Calculated properties

formula & system & functional & remark & result \\
\hline
a-InGaZnO (In:Ga:Zn = 5:1:3) & O atom (of those within 4 Å) whose 1s level changes most at interstitial H (charge -1) & DFT-r2SCAN & such values missed their lab check; a learned potential made the glass; some sites include a lasting rearrangement of the glass; most sites probably have a lower form & mean absolute nuclear quadrupole coupling constant C_Q of oxygen-17 across 16 sites 3.27 MHz; smallest absolute ¹⁷O quadrupole coupling constant C_Q among 16 sites 0.83 MHz; maximum magnitude of the ¹⁷O quadrupolar coupling constant C_Q over 16 sites 5.75 MHz; ¹⁷O NQCC (C_Q) magnitude scatter (1σ, N = 16 sites) 1.69 MHz; mean magnitude of the ¹⁷O quadrupolar coupling constant C_Q over the 3 sites coordinated by 2 In and 2 Zn 2.13 MHz; size of the quadrupole coupling C_Q of ¹⁷O (mean over the 3 sites where it's bonded to 4 In) 2.40 MHz \\
amorphous form of In$_{2}$O$_{3}$ & O atom (of those within 4 Å) whose 1s level changes most at an O vacancy (charge 0) & DFT-r2SCAN & such values missed their lab check; a learned potential made the glass; most sites may ionize in a larger cell; some sites aren't minima in HSE06; some sites include a lasting rearrangement of the glass & mean absolute nuclear quadrupole coupling constant C_Q of oxygen-17 across 12 sites 3.72 MHz; smallest absolute ¹⁷O quadrupole coupling constant C_Q among 12 sites 1.33 MHz; maximum magnitude of the ¹⁷O quadrupolar coupling constant C_Q over 12 sites 5.85 MHz; ¹⁷O NQCC (C_Q) magnitude scatter (1σ, N = 12 sites) 1.30 MHz; size of the quadrupole coupling C_Q of ¹⁷O (mean over the 5 sites where it's bonded to 3 In) 4.71 MHz; size of the quadrupole coupling C_Q of ¹⁷O (mean over the 7 sites where it's bonded to 4 In) 3.01 MHz \\
a-InGaO (In:Ga = 2:1) & hydroxyl's O at interstitial H (charge -1; with two electrons trapped on metals) & DFT-r2SCAN & such values missed their lab check; a learned potential made the glass; some sites may ionize in a larger cell; some sites aren't minima in HSE06; some sites include a lasting rearrangement of the glass; most sites are probably less stable than at charge +1 & mean absolute nuclear quadrupole coupling constant C_Q of oxygen-17 across 8 sites 4.93 MHz; smallest absolute ¹⁷O quadrupole coupling constant C_Q among 8 sites 3.68 MHz; maximum magnitude of the ¹⁷O quadrupolar coupling constant C_Q over 8 sites 6.82 MHz; ¹⁷O NQCC (C_Q) magnitude scatter (1σ, N = 8 sites) 1.23 MHz \\
melt-quenched amorphous InGaZnO$_{4}$ (quench rate 270 K/ps) & hydroxyl's O at interstitial H (charge -1; with two electrons trapped on metals) & DFT-r2SCAN & such values missed their lab check; a learned potential made the glass; some sites may ionize in a larger cell; some sites aren't minima in HSE06; most sites include a lasting rearrangement of the glass; most sites are probably less stable than at charge +1 & mean absolute nuclear quadrupole coupling constant C_Q of oxygen-17 across 32 sites 5.58 MHz; smallest absolute ¹⁷O quadrupole coupling constant C_Q among 32 sites 3.46 MHz; maximum magnitude of the ¹⁷O quadrupolar coupling constant C_Q over 32 sites 7.29 MHz; ¹⁷O NQCC (C_Q) magnitude scatter (1σ, N = 32 sites) 1.11 MHz; mean magnitude of the ¹⁷O quadrupolar coupling constant C_Q over the 3 sites coordinated by 2 Ga and 1 Zn 5.14 MHz; size of the quadrupole coupling C_Q of ¹⁷O (mean over the 4 sites where it's bonded to 2 In) 5.89 MHz \\
a-InGaZnO (In:Ga:Zn = 4:1:1) & O atom (of those within 4 Å) whose 1s level changes most at an O vacancy holding one H (charge -1; with two electrons trapped on metals) & DFT-r2SCAN & such values missed their lab check; a learned potential made the glass; most sites may ionize in a larger cell; some sites aren't minima in HSE06; some sites include a lasting rearrangement of the glass; most sites are probably less stable than at charge +1 & mean absolute nuclear quadrupole coupling constant C_Q of oxygen-17 across 10 sites 3.51 MHz; smallest absolute ¹⁷O quadrupole coupling constant C_Q among 10 sites 0.97 MHz; maximum magnitude of the ¹⁷O quadrupolar coupling constant C_Q over 10 sites 5.78 MHz; ¹⁷O NQCC (C_Q) magnitude scatter (1σ, N = 10 sites) 1.51 MHz \\
a-InGaO (In:Ga = 1:1) & hydroxyl's O at interstitial H (charge +1) & DFT-r2SCAN & such values missed their lab check; a learned potential made the glass; some sites include a lasting rearrangement of the glass & size of the quadrupole coupling C_Q of ¹⁷O (mean over the 3 sites where it's bonded to 3 In) 5.31 MHz; mean magnitude of the ¹⁷O quadrupolar coupling constant C_Q over the 4 sites coordinated by 1 In and 1 Ga 5.60 MHz \\
a-InGaZnO (In:Ga:Zn = 1:3:6) & hydroxyl's O at interstitial H (charge +1) & HSE06 on r2SCAN geometries & such values missed their lab check; a learned potential made the glass; some sites aren't minima in HSE06; some sites include a lasting rearrangement of the glass & mean absolute nuclear quadrupole coupling constant C_Q of oxygen-17 across 15 sites 5.48 MHz; smallest absolute ¹⁷O quadrupole coupling constant C_Q among 15 sites 2.67 MHz; maximum magnitude of the ¹⁷O quadrupolar coupling constant C_Q over 15 sites 7.55 MHz; ¹⁷O NQCC (C_Q) magnitude scatter (1σ, N = 15 sites) 1.49 MHz; mean magnitude of the ¹⁷O quadrupolar coupling constant C_Q over the 3 sites coordinated by 1 Ga and 1 Zn 6.54 MHz; mean magnitude of the ¹⁷O quadrupolar coupling constant C_Q over the 3 sites coordinated by 1 In and 2 Zn 4.56 MHz \\
a-InGaZnO (In:Ga:Zn = 2:1:1) & O atom (of those within 4 Å) whose 1s level changes most at an O vacancy holding one H (charge +1) & DFT-r2SCAN & such values missed their lab check; a learned potential made the glass; some sites include a lasting rearrangement of the glass & mean absolute nuclear quadrupole coupling constant C_Q of oxygen-17 across 20 sites 3.06 MHz; smallest absolute ¹⁷O quadrupole coupling constant C_Q among 20 sites 0.62 MHz; maximum magnitude of the ¹⁷O quadrupolar coupling constant C_Q over 20 sites 6.12 MHz; ¹⁷O NQCC (C_Q) magnitude scatter (1σ, N = 20 sites) 1.42 MHz; size of the quadrupole coupling C_Q of ¹⁷O (mean over the 4 sites where it's bonded to 2 In, 1 Ga and 1 Zn) 2.73 MHz; mean magnitude of the ¹⁷O quadrupolar coupling constant C_Q over the 3 sites coordinated by 2 In and 2 Zn 1.47 MHz \\
amorphous In-Ga-Zn oxide (In:Ga:Zn = 1:3:2) & O atom (of those within 4 Å) whose 1s level changes most at interstitial H (charge -1) & LAK on r2SCAN geometries & such values missed their lab check; a learned potential made the glass; some sites aren't minima in HSE06; some sites include a lasting rearrangement of the glass; most sites probably have a lower form & size of the quadrupole coupling C_Q of ¹⁷O (mean over the 3 sites where it's bonded to 1 In, 1 Ga and 2 Zn) 2.78 MHz \\
a-GaZnO (Ga:Zn = 5:1) & O atom (of those within 4 Å) whose 1s level changes most at interstitial H (charge -1) & HSE06 on r2SCAN geometries & such values missed their lab check; a learned potential made the glass; some sites include a lasting rearrangement of the glass; most sites probably have a lower form & mean absolute nuclear quadrupole coupling constant C_Q of oxygen-17 across 8 sites 5.23 MHz; smallest absolute ¹⁷O quadrupole coupling constant C_Q among 8 sites 3.07 MHz; maximum magnitude of the ¹⁷O quadrupolar coupling constant C_Q over 8 sites 6.01 MHz; ¹⁷O NQCC (C_Q) magnitude scatter (1σ, N = 8 sites) 0.97 MHz; mean magnitude of the ¹⁷O quadrupolar coupling constant C_Q over the 3 sites coordinated by 2 Ga and 1 Zn 4.67 MHz; size of the quadrupole coupling C_Q of ¹⁷O (mean over the 5 sites where it's bonded to 3 Ga) 5.56 MHz \\
amorphous In-Ga-Zn oxide (In:Ga:Zn = 5:1:6) & hydroxyl's O at interstitial H (charge -1; with two electrons trapped on metals) & HSE06 on r2SCAN geometries & such values missed their lab check; a learned potential made the glass; most sites may ionize in a larger cell; some sites aren't minima in HSE06; most sites include a lasting rearrangement of the glass; most sites are probably less stable than at charge +1 & mean absolute nuclear quadrupole coupling constant C_Q of oxygen-17 across 16 sites 5.27 MHz; smallest absolute ¹⁷O quadrupole coupling constant C_Q among 16 sites 2.80 MHz; maximum magnitude of the ¹⁷O quadrupolar coupling constant C_Q over 16 sites 6.71 MHz; ¹⁷O NQCC (C_Q) magnitude scatter (1σ, N = 16 sites) 1.14 MHz; mean magnitude of the ¹⁷O quadrupolar coupling constant C_Q over the 4 sites coordinated by 2 In and 1 Zn 5.11 MHz; mean magnitude of the ¹⁷O quadrupolar coupling constant C_Q over the 5 sites coordinated by 1 In and 1 Zn 5.51 MHz \\
a-InGaZnO (In:Ga:Zn = 4:2:3) & O atom (of those within 4 Å) whose 1s level changes most at an O vacancy holding two H (charge 0) & DFT-r2SCAN & such values missed their lab check; a learned potential made the glass & mean absolute nuclear quadrupole coupling constant C_Q of oxygen-17 across 5 sites 3.27 MHz; smallest absolute ¹⁷O quadrupole coupling constant C_Q among 5 sites 1.60 MHz; maximum magnitude of the ¹⁷O quadrupolar coupling constant C_Q over 5 sites 5.49 MHz; ¹⁷O NQCC (C_Q) magnitude scatter (1σ, N = 5 sites) 1.79 MHz \\
amorphous Ga2O3 & O atom (of those within 4 Å) whose 1s level changes most at an O vacancy (charge 0) & DFT-r2SCAN & such values missed their lab check; a learned potential made the glass; some sites include a lasting rearrangement of the glass & mean absolute nuclear quadrupole coupling constant C_Q of oxygen-17 across 17 sites 5.36 MHz; smallest absolute ¹⁷O quadrupole coupling constant C_Q among 17 sites 3.36 MHz; maximum magnitude of the ¹⁷O quadrupolar coupling constant C_Q over 17 sites 7.29 MHz; ¹⁷O NQCC (C_Q) magnitude scatter (1σ, N = 17 sites) 1.04 MHz; size of the quadrupole coupling C_Q of ¹⁷O (mean over the 12 sites where it's bonded to 3 Ga) 5.85 MHz; size of the quadrupole coupling C_Q of ¹⁷O (mean over the 3 sites where it's bonded to 4 Ga) 3.68 MHz \\
a-InGaZnO (In:Ga:Zn = 10:1:1) & O atom (of those within 4 Å) whose 1s level changes most at interstitial H (charge -1) & LAK on r2SCAN geometries & such values missed their lab check; a learned potential made the glass; some sites include a lasting rearrangement of the glass; most sites probably have a lower form & size of the quadrupole coupling C_Q of ¹⁷O (mean over the 3 sites where it's bonded to 4 In) 1.72 MHz \\
a-InZnO (In:Zn = 1:1) & hydroxyl's O at an O vacancy holding two H (charge +2) & DFT-r2SCAN & such values missed their lab check; a learned potential made the glass; some sites aren't minima in HSE06 & mean absolute nuclear quadrupole coupling constant C_Q of oxygen-17 across 4 sites 5.03 MHz; smallest absolute ¹⁷O quadrupole coupling constant C_Q among 4 sites 3.98 MHz; maximum magnitude of the ¹⁷O quadrupolar coupling constant C_Q over 4 sites 5.76 MHz; ¹⁷O NQCC (C_Q) magnitude scatter (1σ, N = 4 sites) 0.81 MHz \\